Formula; Case; Theory; Remark; Result
amorphous SiO₂ surface bearing 4.1 OH groups per nm²; "reaction O-[C5H13O2Si]* + Hf(MeCp)2Me(OMe) → O-Hf(MeCp)2(OMe)* + [C5H13O2Si]Me (Hf(MeCp)2Me(OMe) = methoxo(methyl)bis(methylcyclopentadienyl)hafnium) at a full inhibitor layer of trimethoxy(propyl)silane (bound by Si(nPr)(OMe)3 + H* → SiC5H13O2* + CH4O; 2.8 per nm²), less one molecule per cell,, cell footprint 1.45 nm²"; ωB97M-V//r2SCAN+rVV10; "not checked against measurements; a spectator ligand has slipped on or left its metal; one patch of a glass that a learned potential made; the slab has a lower form"; energy of the adsorbed products relative to the separated reactants 0.14 eV
dissociation of adsorbed BBB into adsorbed B2 and B on Ru(0001); -; r2SCAN+rVV10//rev-vdW-DF2; not checked against measurements; ΔE of reaction with adsorbates at infinite separation 0.36 eV
the reaction N(CH3)2* + H2O* → HN(CH3)2* + OH* on Mo(321); -; RPBE//rev-vdW-DF2; not checked against measurements; ΔE of reaction with adsorbates at infinite separation -0.57 eV
amorphous HfO₂ surface bearing 6.7 OH groups per nm²; reaction OH* + aniline → NHPh* + H2O, cell footprint 1.19 nm²; rev-vdW-DF2//r2SCAN+rVV10; "not checked against measurements; one patch of a glass that a learned potential made"; "energy of the adsorbed products relative to the separated reactants -0.19 eV; energy of the separated products relative to the separated reactants 0.39 eV; energy of desorption of the volatile product 0.58 eV"